First-principles data

- YCu3Ni4O12 (Im-3): DFT-HSE06 largest sphere-integrated Ni moment magnitude 1.13 μB, largest sphere-integrated Cu moment magnitude 0.13 μB
- Ti2TaO6 (#102): DFT-HSE06 largest sphere-integrated Ti moment magnitude 0.67 μB
- Ba2FeUO6 (#225): DFT-HSE06 largest sphere-integrated Fe moment magnitude 4.06 μB, largest sphere-integrated U moment magnitude 0.96 μB
- Cs(Cl2)(NO3)2 (P-1): DFT-HSE06 largest sphere-integrated O moment magnitude 0.12 μB
- Ra2MnF6 (#164): DFT-HSE06 largest sphere-integrated Mn moment magnitude 4.26 μB
- LiMgWF6 (P-31c): DFT-HSE06 largest sphere-integrated W moment magnitude 1.51 μB
- LiCoInF6 (#102): DFT-HSE06 largest sphere-integrated Co moment magnitude 2.66 μB
- LiPbCrO4 (Imma): DFT-HSE06 largest sphere-integrated Cr moment magnitude 2.47 μB